{"formula": "Cs2K2Mg3F10", "sg": "Cmce", "xc": "r2SCAN+rVV10", "bulk modulus B_0 [GPa]": 42}
{"formula": "CuAlP2Se6", "sg": "R3", "xc": "r2SCAN+D4", "E_exf [meV/Å²]": 16.1, "exfoliation energy excluding the vdW contribution [meV/Å²]": 4.4}